Computed values

## Nb₂RhSi₂ (P4/mbm)
DFT (PBEsol) results
bulk elastic modulus: 219 GPa

## Y₂Cu₃Zn (Cm)
MACE-MPA-0 (machine-learned potential) results
bulk elastic modulus: 73 GPa

## Co2FeSn3 (Cmmm)
DFT (PBEsol) results
remark: not the ground state
bulk elastic modulus: 139 GPa

## K₂SnMg₂Te₄ (C2/m)
PET-OMat-S (machine-learned potential) results
bulk elastic modulus: 18 GPa